DFT results

Calculations on a surface F atom (bonded to Hf of the adsorbate; accepting an H bond from N; 0.8 Å above the adsorbate-free surface's top heavy atom) beside reacted HfCl4 (turned into Cl4FHf (with F from the slab, on F and Ga)) on GaN(10-10), with one F on each top Ga and one H on each top N (adsorbed at an areal density of 1.01/nm²) with PBEsol ΔSCF on r2SCAN+rVV10 geometries (remark: its lab check passed, but had no case like this; other products may be lower) yield a F 1s core-level binding energy (CLBE, from the surface's pre-adsorption vacuum level, aligned to one measured peak) of 690.37 eV.
Calculations on an F atom (bonded to Ti, and to Al of the surface; one of 3 alike) of intact adsorbed TiF4 on bare α-Al2O3(0001) (coverage 0.73 per nm²) with PBEsol ΔSCF on r2SCAN+rVV10 geometries (remark: its lab check passed, but had no case like this; partly dissociated, with a bond stretched by over 18%) yield a F 1s core-level binding energy (CLBE, from the surface's pre-adsorption vacuum level, aligned to one measured peak) of 691.14 eV.
With r2SCAN ΔSCF on HSE06 geometries, we obtain for an added F atom (bonded to 2 Al at 1.89 to 1.91 Å with an angle of 135°; 0.7 Å into the amorphous Al2O3 from the interface) at an O vacancy with added F (charge +1; 0.7 Å into the amorphous Al2O3 from the interface) in a stack of Al2O3 on InGaZnO4 (both amorphous) (remark: atoms' shifts narrowly missed their lab check; one small model of the interface; includes a wider rearrangement of the stack) a core-level F 1s binding energy (on a scale that puts the mean O 1s line of the amorphous Al2O3 at 531 eV, calibrated to one measured line of each element) of 686.03 eV.
Calculations on an F atom (bonded to Mo, and to La of the surface; accepting 2 H bonds from O) of intact adsorbed MoF6 on hydroxylated hexagonal La2O3(0001), with 10.0 OH per nm² (coverage 0.83 per nm²) with HSE06 ΔSCF on r2SCAN+rVV10 geometries (remark: its lab check passed, but had no case like this; one of several forms of this termination; the surface is metastable, as it has a lower form; a bond of the surface opens; a little less sure, as it converged slowly) yield a F 1s core-level binding energy (CLBE, from the surface's pre-adsorption vacuum level, aligned to one measured peak) of 688.34 eV.